Simulation summary

Within r2SCAN, ThNiGe<sub>2</sub> [Cmcm] is found to have a total magnetic moment per atom of 0.00 μB/atom. CoReN<sub>2</sub> [Pmm2] was studied in r2SCAN (remark: the magnetic order is undecided), where its total magnetic moment per atom equals 0.50 μB/atom. Within r2SCAN, RbTa3Mo6Si18N36 [P-6m2] is found to have a total magnetic moment per atom of 0.00 μB/atom. Within r2SCAN, BaZr6Nb2Sb4S24 [P-31m] is found to have a total magnetic moment per atom of 0.00 μB/atom. Within r2SCAN+D4, V2W3O14 [R-3m] is found to have a total magnetic moment per atom of 0.00 μB/atom. TlCa<sub>6</sub>La<sub>5</sub>Ga<sub>18</sub>O<sub>6</sub>S<sub>36</sub> [P1] was studied in HSE06, where its total magnetic moment per atom equals 0.00 μB/atom. Within r2SCAN, Ca4Ta6O19 [I23] is found to have a total magnetic moment per atom of 0.00 μB/atom. BaLaYSiO<sub>3</sub>N<sub>2</sub> [Fmmm] was studied in r2SCAN, where its total magnetic moment per atom equals 0.00 μB/atom. Within r2SCAN+D4, ordered Ta<sub>2</sub>Se<sub>0.5</sub>S<sub>0.5</sub> [P4/nmm] is found to have a total magnetic moment per atom of 0.00 μB/atom. Within r2SCAN, NaBiCd<sub>4</sub>O<sub>4</sub>(BO<sub>3</sub>)<sub>2</sub> [Pnma] is found to have a total magnetic moment per atom of 0.00 μB/atom. Within PBE0, Si2AsPCl2 [P21] is found to have a total magnetic moment per atom of 0.00 μB/atom. Within r2SCAN, Ta<sub>4</sub>Ir<sub>2</sub>N [Fd-3m] is found to have a total magnetic moment per atom of 0.00 μB/atom. Within r2SCAN, Li<sub>3</sub>Ti<sub>3</sub>Ta<sub>5</sub>Ir<sub>8</sub>Si<sub>8</sub> [Pmm2] is found to have a total magnetic moment per atom of 0.00 μB/atom. Within r2SCAN, β-CuI [P-3m1] is found to have a total magnetic moment per atom of 0.00 μB/atom. MoPd<sub>2</sub> [Immm] was studied in r2SCAN, where its total magnetic moment per atom equals 0.00 μB/atom. MgHg<sub>2</sub>Te<sub>3</sub> [P3m1] was studied in r2SCAN+rVV10, where its total magnetic moment per atom equals 0.00 μB/atom. Ca<sub>3</sub>PbSnAs<sub>2</sub>Se<sub>2</sub> [P-3m1] was studied in r2SCAN+rVV10, where its total magnetic moment per atom equals 0.00 μB/atom. CeZr<sub>2</sub>CN<sub>2</sub> [C2/m] was studied in PBEsol, where its total magnetic moment per atom equals 0.00 μB/atom. V3O7 [Pbca] was studied in r2SCAN+U, where its total magnetic moment per atom equals 0.00 μB/atom. ZrTiN<sub>2</sub>S [P6<sub>3</sub>mc] was studied in HSE06, where its total magnetic moment per atom equals 0.00 μB/atom. Within r2SCAN, chalcopyrite ZnSnP<sub>2</sub> [I-42d] is found to have a total magnetic moment per atom of 0.00 μB/atom. BAs [P-6m2] was studied in HSE06, where its total magnetic moment per atom equals 0.00 μB/atom. Within r2SCAN+rVV10, Cs<sub>2</sub>Ni<sub>3</sub>In<sub>5</sub> [P6/mmm] is found to have a total magnetic moment per atom of 0.00 μB/atom. Zn<sub>4</sub>Ti<sub>3</sub>Ge<sub>3</sub>O<sub>16</sub> [R32] was studied in HSE06, where its total magnetic moment per atom equals 0.00 μB/atom. ScAlB<sub>4</sub> [P6/mmm] was studied in r2SCAN, where its total magnetic moment per atom equals 0.00 μB/atom. Cu<sub>2</sub>TiO<sub>3</sub> [P4/mmm] was studied in HSE06, where its total magnetic moment per atom equals 0.00 μB/atom. Within r2SCAN+rVV10, orthorhombic SnWO<sub>4</sub> is found to have a total magnetic moment per atom of 0.00 μB/atom. Within PBEsol, Ti<sub>3</sub>Sn<sub>2</sub>B<sub>4</sub> [P-3m1] is found to have a total magnetic moment per atom of 0.00 μB/atom. Within r2SCAN, Mg<sub>4</sub>B<sub>6</sub>O<sub>12</sub>(O<sub>2</sub>) [Fmm2] is found to have a total magnetic moment per atom of 0.00 μB/atom. Sc5InN5 [P4/mmm] was studied in r2SCAN, where its total magnetic moment per atom equals 0.00 μB/atom. Within HSEsol, Li<sub>2</sub>SeBr<sub>6</sub> [P4<sub>2</sub>/mnm] is found to have a total magnetic moment per atom of 0.00 μB/atom. Within HSE06, β-Li<sub>3</sub>TaO<sub>4</sub> is found to have a total magnetic moment per atom of 0.00 μB/atom.